compound & space group & theory & result \\
\hline
AlFr$_2$H$_6$Na & Fm$\bar{3}$m & r²SCAN & field gradient Vzz (Fr) 0.00 ×10²¹ V/m²; field gradient Vzz (Na) 0.00 ×10²¹ V/m²; field gradient Vzz (Al) 0.00 ×10²¹ V/m²; field gradient Vzz (H) 0.52 ×10²¹ V/m²; field gradient's asymmetry (H) 0.00; quadrupole coupling size (H) 0.036 MHz \\
Cl$_4$NbOTl & Pbca & r²SCAN+rVV10 & field gradient Vzz (O) -1.89 ×10²¹ V/m²; field gradient's asymmetry (O) 0.34; quadrupole coupling size (O) 1.17 MHz; highest NQR line (O) 0.344 MHz \\
Ga$_2$MgRhSc$_4$ & R$\bar{3}$m & r²SCAN & field gradient Vzz (Ga) 1.48 ×10²¹ V/m²; field gradient's asymmetry (Ga) 0.00; quadrupole coupling size (Ga) 6.13 MHz; highest NQR line (Ga) 3.07 MHz \\
AgPS & Pnma & r²SCAN & field gradient Vzz (Ag) -7.42 ×10²¹ V/m²; field gradient's asymmetry (Ag) 0.10; field gradient Vzz (P) -7.36 ×10²¹ V/m²; field gradient's asymmetry (P) 0.25; field gradient Vzz (S) 17.7 ×10²¹ V/m²; field gradient's asymmetry (S) 0.34 \\
Y10Bi3Te3 & P-62m & r²SCAN+rVV10 & field gradient Vzz (Bi) 11.2 ×10²¹ V/m²; field gradient's asymmetry (Bi) 0.36; quadrupole coupling size (Bi) 114 MHz; highest NQR line (Bi) 18.9 MHz; field gradient Vzz (Te) 1.34 ×10²¹ V/m²; field gradient's asymmetry (Te) 0.00 \\
Ni$_3$Y$_4$Zn & Pmm2 & r²SCAN & field gradient Vzz (Zn) 5.22 ×10²¹ V/m²; field gradient's asymmetry (Zn) 0.90; quadrupole coupling size (Zn) 15.4 MHz; highest NQR line (Zn) 4.14 MHz \\
Cs2AgLaI6 & P-3m1 & r²SCAN+rVV10 & field gradient Vzz (La) -2.12 ×10²¹ V/m²; field gradient's asymmetry (La) 0.00; quadrupole coupling size (La) 10.5 MHz; highest NQR line (La) 2.26 MHz; field gradient Vzz (I) 9.55 ×10²¹ V/m²; field gradient's asymmetry (I) 0.87 \\
FeNiGaAl & Pmmm & r²SCAN & field gradient Vzz (Fe) 1.50 ×10²¹ V/m²; field gradient's asymmetry (Fe) 0.82; field gradient Vzz (Ni) 1.70 ×10²¹ V/m²; field gradient's asymmetry (Ni) 0.00; quadrupole coupling size (Ni) 6.67 MHz; highest NQR line (Ni) 3.33 MHz \\
Y6MoO12 & R-3 & r²SCAN & field gradient Vzz (Y) -13.6 ×10²¹ V/m²; field gradient's asymmetry (Y) 0.38; field gradient Vzz (Mo) 6.12 ×10²¹ V/m²; field gradient's asymmetry (Mo) 0.00; quadrupole coupling size (Mo) 3.25 MHz; highest NQR line (Mo) 0.976 MHz \\
Ba$_3$Ni$_2$Zn$_4$ & C2/m & r²SCAN & field gradient Vzz (Ni) 2.33 ×10²¹ V/m²; field gradient's asymmetry (Ni) 0.49; quadrupole coupling size (Ni) 9.12 MHz; highest NQR line (Ni) 4.74 MHz \\
Y2ScNi9 & R-3m & r²SCAN & field gradient Vzz (Y) -0.18 ×10²¹ V/m²; field gradient's asymmetry (Y) 0.00; field gradient Vzz (Sc) 3.52 ×10²¹ V/m²; field gradient's asymmetry (Sc) 0.00; quadrupole coupling size (Sc) 18.7 MHz; highest NQR line (Sc) 4.02 MHz \\
B$_4$Ni$_4$Sc & P4$_2$/nmc & r²SCAN & field gradient Vzz (Sc) -1.69 ×10²¹ V/m²; field gradient's asymmetry (Sc) 0.00; quadrupole coupling size (Sc) 9.01 MHz; highest NQR line (Sc) 1.93 MHz; field gradient Vzz (Ni) 2.64 ×10²¹ V/m²; field gradient's asymmetry (Ni) 0.18 \\
In$_2$O$_{14}$P$_4$Sr & C2/c & r²SCAN & field gradient Vzz (Sr) -3.16 ×10²¹ V/m²; field gradient's asymmetry (Sr) 0.95; quadrupole coupling size (Sr) 23.3 MHz; highest NQR line (Sr) 3.58 MHz; field gradient Vzz (In) 3.78 ×10²¹ V/m²; field gradient's asymmetry (In) 0.33 \\
As$_2$Cs$_2$O$_8$Zr & P$\bar{3}$ & r²SCAN & field gradient Vzz (Cs) -2.72 ×10²¹ V/m²; field gradient's asymmetry (Cs) 0.00; quadrupole coupling size (Cs) 0.225 MHz; highest NQR line (Cs) 0.048 MHz; field gradient Vzz (Zr) 1.86 ×10²¹ V/m²; field gradient's asymmetry (Zr) 0.00 \\
Mo$_2$TiV & P4/mmm & r²SCAN & field gradient Vzz (Ti) 0.18 ×10²¹ V/m²; field gradient's asymmetry (Ti) 0.00; quadrupole coupling size (Ti) 1.08 MHz; highest NQR line (Ti) 0.231 MHz; field gradient Vzz (V) -0.37 ×10²¹ V/m²; field gradient's asymmetry (V) 0.00 \\
CsO$_8$S$_2$Tl & R$\bar{3}$ & r²SCAN & field gradient Vzz (S) -2.65 ×10²¹ V/m²; field gradient's asymmetry (S) 0.00; quadrupole coupling size (S) 4.45 MHz; highest NQR line (S) 2.22 MHz \\